| Crystal | System | Method | Remark | ⁷¹Ga C_Q [MHz] |
|---|---|---|---|---|
| melt-quenched amorphous InGaZnO4 (quench rate 3 K/ps) | Ga atom (bonded to 5 O; 3.94 Å from the defect) at interstitial H (charge -1; as a hydroxyl; nearest metals Zn at 2.5 Å, Ga at 2.7 Å, Ga at 2.8 Å, Zn at 2.8 Å and In at 2.9 Å) | HSE06 on r2SCAN geometries | such values missed their lab check; a learned potential made the glass; metals trap two of the electrons, and in HSE06 such forms are almost never as stable as charge +1 | 22.2 |